Calculated properties

rock salt yttrium phosphide was studied in GGA-PBEsol, where its density of states within about 0.2 eV of the Fermi energy equals 0.116 states/eV per atom.